Computed values

| formula | symmetry | system | functional | result |
|---|---|---|---|---|
| orthorhombic ordered Ta0.5Nb0.5B | Amm2, #38 | - | PET-OMAD-S (machine-learned potential) | enthalpy of formation -0.9 eV per atom |
| indium nitride (InN) | - | (11-20)-cut slab, roughly 7 Å in thickness, outermost In sites occupied by Sc | GGA-PBE | average nearest-neighbor distance 2.066 angstrom; thickness d from the bottommost to the topmost atom 5.099 angstrom; distance from a substituted site to the nearest host atom in the film 2.015 angstrom |